A neutral silicon vacancy (site 2 of 2) in monoclinic ordered Ge0.25Si0.75O2 (C2) (simulation box of 24 atoms) was studied in DFT-PBEsol, where its net spin moment of the cell equals 4 μB and its largest spin moment on one atom equals 0.971 μB.
Within LAK, an ultrathin sheet of rhombohedral GeSb2Se2Te2 (R3m) (layer count 1) (remark: doubtful: it includes the strain energy of another functional's geometry) is found to have a formation energy of -0.01 eV per atom.
rhombohedral GST124 (R3m) was studied in r2SCAN+rVV10, where its calculated band gap equals 0.26 eV.
orthorhombic CdZnGeO4 (Pmma) was studied in DFT-PBE, where its formation energy equals -1.34 eV per atom.
Within DFT-PBEsol, a substitutional cobalt impurity at the copper site in orthorhombic AuCuO (Cmme) (1/8 substitution) is found to have a net spin moment of the cell of 2.063 μB and a largest spin moment on one atom of 1.858 μB.
Within DFT-PBE, a (100) slab of orthorhombic CoCuAl2 (Pmn21) (4.1 Å thick film) (remark: doubtful: it includes the strain energy of another functional's geometry) is found to have a surface energy of 1.31 J/m².
A substitutional phosphorus impurity at the oxygen site in rock-salt cadmium oxide (1/16 substitution) was studied in HSEsol, where its calculated widest gap near the Fermi level equals 0.292 eV and its calculated gap between filled and empty levels equals 0.000 eV. Experiment gives undoped CdO (rock-salt, Fm-3m) a band gap of 0.8 eV (298 K, indirect).
Within DFT-PBE, a (010) slab of monoclinic Na2LiRh3O6 (C2/m) (14.1 Å thick film) is found to have a surface energy of 1.58 J/m².